* VRuAgAu (space group No. 47): PBEsol+DMFT largest screened d-shell local moment in the paramagnetic phase 1.189 μ_B, max. instantaneous d moment 2.214 μ_B, effective mass enhancement 2.054
* NaBa₄CuC₂O₁₀ (space group No. 121), under 12 GPa pressure: PBEsol+DMFT largest screened d-shell local moment in the paramagnetic phase 0.011 μ_B, max. instantaneous d moment 0.812 μ_B
* Heusler TiCo2Al (space group Fm-3m), +2% uniaxial strain along [110], other dimensions held: PBEsol+DMFT largest screened d-shell local moment in the paramagnetic phase 0.369 μ_B, max. instantaneous d moment 1.583 μ_B, effective mass enhancement 1.707
* VCoSi (space group F-43m): PBEsol+DMFT largest screened d-shell local moment in the paramagnetic phase 0.076 μ_B, max. instantaneous d moment 1.829 μ_B
* ZrRu₄Si₃ (space group No. 123): PBEsol+DMFT largest screened d-shell local moment in the paramagnetic phase 0.056 μ_B, max. instantaneous d moment 1.426 μ_B, effective mass enhancement 1.090
* 1T-MnSe₂ (space group No. 164): PBEsol+DMFT largest screened d-shell local moment in the paramagnetic phase 3.413 μ_B, max. instantaneous d moment 3.624 μ_B
* PdSnS4 (space group C2/m): PBEsol+DMFT largest screened d-shell local moment in the paramagnetic phase 0.023 μ_B, max. instantaneous d moment 0.993 μ_B
* Ti (space group P6/mmm): PBEsol+DMFT largest screened d-shell local moment in the paramagnetic phase 0.141 μ_B, max. instantaneous d moment 1.696 μ_B, effective mass enhancement 1.212